Computed values

formula  symmetry  case  method  near-Fermi-level density of states (DOS, window half-width ≈ 0.4 eV) [states/eV per atom]
cubic HfMoCr₄  F4̄3m, cubic  V_Hf⁰, 24-atom supercell  AM05  0.875
hexagonal LaZnIn  P6₃mc, hexagonal  Mg_Zn, 1 out of 8  DFT-r2SCAN  0.272